The As_P defect (next to 6 Cr and 3 Nb) in Cr1 Nb1 P1 (space group P31m, trigonal) (1 out of 9) was studied in AM05 (remark: doubtful: it includes the strain energy of another functional's geometry), where its ΔE_sub equals 1.4 eV. Within MS-PBEl, Ti substituting for Mo in Mo6BiSe8 (space group R-3) (1 in 12) (remark: doubtful: it includes the strain energy of another functional's geometry) is found to have a ΔE_sub of -0.9 eV. The Ga_Zn defect in Al1 Y2 Zn1 (space group Fm-3m, cubic) (1 out of 8) was studied in r2SCAN+D3(BJ)-ATM, where its ΔE_sub equals -0.5 eV. The Sb_Ta defect (site 2 of 2) in S8 Se2 Ta2 W3 (space group P1, triclinic) (1 out of 4) was studied in DFT-LDA (remark: doubtful: it includes the strain energy of another functional's geometry), where its ΔE_sub equals 5.2 eV. Within PET-OMAD-S (machine-learned potential), the Sc_Y defect (14-fold site) in Ir1 Mg3 Y4 (space group P4/mmm, tetragonal) (1 out of 16) is found to have a ΔE_sub of 0.1 eV. The S_Te defect (site 5 of 6) in Cd1 Mg3 Te6 Zn2 (space group P1, triclinic) (1 out of 24) was studied in r2SCAN meta-GGA, where its ΔE_sub equals -0.9 eV. The Hf_Ta defect in N1 Ta3 Zn2 (space group P4132, cubic) (1 out of 12) was studied in r2SCAN meta-GGA, where its ΔE_sub equals -0.2 eV. Within r2SCAN+D3(BJ), the O_S defect (site 2 of 3) in Cu2 S3 Se1 Sn1 Zn1 (space group P1, triclinic) (1 out of 12) (remark: doubtful: it includes the strain energy of another functional's geometry) is found to have a ΔE_sub of -0.3 eV. The S_Te defect in F1 Na3 Te1 (space group Pm-3m, cubic) (1 out of 8) was studied in MS-PBEl (remark: doubtful: it includes the strain energy of another functional's geometry), where its ΔE_sub equals 0.1 eV. The Bi_Te defect (site 1 of 3) in Hg1 Te5 Zn4 (space group I-4m2, tetragonal) (1 out of 25) was studied in DFT (PBEsol), where its ΔE_sub equals 1.9 eV. The Zn_Bi defect (next to 3 S) in sulphotsumoite (Bi3Te2S) (1 out of 18) was studied in optB88-vdW (remark: doubtful: it includes the strain energy of another functional's geometry), where its ΔE_sub equals 0.1 eV. Within PET-OMat-S (machine-learned potential), the Te_P defect in Ni4 P2 Ti1 (space group P42/mnm, tetragonal) (1 out of 8) is found to have a ΔE_sub of 2.5 eV. Within TM, the Sb_Ta defect in C15 TaV2 (space group Fd-3m, cubic) (1 out of 8) is found to have a ΔE_sub of -0.1 eV. The Mn_Cu defect (next to 10 Cu and 2 Ni) in Cu8 Ni1 (space group I4/mmm, tetragonal) (1 out of 24) was studied in MACE-MPA-0 (machine-learned potential), where its ΔE_sub equals 0.1 eV. The Te_I defect in Al1 Cl6 I1 (space group P21, monoclinic) (1 out of 6) was studied in r2SCAN+D3(BJ), where its ΔE_sub equals -0.8 eV. Within r2SCAN meta-GGA, the O_N defect in Ga2 N1 V3 (space group P4132, cubic) (1 out of 4) is found to have a ΔE_sub of -1.1 eV. The Te_S defect in Cd1 In2 S2 Se2 (space group C2, monoclinic) (1 out of 10) was studied in SevenNet-l3i5 (machine-learned potential), where its ΔE_sub equals 0.4 eV. Within vdW-DF2, the As_N defect (site 3 of 3) in Ga4 N3 P1 (space group Pm, monoclinic) (1 out of 12) (remark: doubtful: it includes the strain energy of another functional's geometry) is found to have a ΔE_sub of 1.0 eV. The Pd_Ir defect in Al2 Ir1 V1 (space group Fm-3m, cubic) (1 out of 8) was studied in r2SCAN meta-GGA, where its ΔE_sub equals 0.5 eV. Within r2SCAN+D3(BJ), the Y_Zr defect (site 1 of 3) in S1 Se5 Zr3 (space group P3m1, trigonal) (1 out of 12) (remark: doubtful) is found to have a ΔE_sub of 0.0 eV. Within r2SCAN+SOC, the Tl_In defect in Bi1 In2 Mg1 (space group P4/mmm, tetragonal) (1 out of 16) (remark: doubtful) is found to have a ΔE_sub of 0.0 eV. The Si_Pt defect in L12 PtNi3 (space group Pm-3m, cubic) (1 out of 8) was studied in r2SCAN+rVV10, where its ΔE_sub equals -0.9 eV. Within r2SCAN meta-GGA, the Te_S defect in Ag2 Cu1 S4 Sb1 (space group I-42m, tetragonal) (1 out of 16) is found to have a ΔE_sub of 0.6 eV. Ag substituting for Cu in Sr3Au4Cu2 (space group C2/m) (1 in 6) was studied in r2SCAN meta-GGA, where its ΔE_sub equals -0.2 eV.